DFT results

MgMoSe4 [C2/c], +3% biaxial strain in the (010) plane, other dimensions held by DFT-HSE06 → computed smallest direct gap 0.718 eV
Re2SSeTe2 [No. 160] by HISS → largest spin moment on one atom 1.053 μB